* tetragonal ordered Hf0.5Zr0.5C (P4/mmm), 1/1 SL: PBE calculated band gap 0.00 eV
* rhombohedral As2 Be1 K4 (R-3m): HSE06@PBE calculated band gap 1.59 eV
* TiMo2CN2 (P-6m2): HSE06 calculated band gap 0.00 eV
* rutile ZnF2 (P42/mnm): GW (G0W0@PBE) calculated band gap 7.07 eV [expt.: band gap 7.0 eV]
* CaNi2Ge2 (I4/mmm), on the lattice of CaPd2Ge2: PBEsol calculated band gap 0.00 eV
* zinc blende AlP: GW (G0W0@PBE) calculated band gap 2.36 eV [expt.: band gap 2.43 eV (zinc blende, 298 K)]
* tetragonal Mo1 Pd1 Si2 (P4/mmm): r²SCAN+SOC calculated band gap 0.00 eV
* tetragonal Al2 Ga1 P3 (I-4m2), in the GaAl2As3 lattice: HSE06@PBE calculated band gap 2.35 eV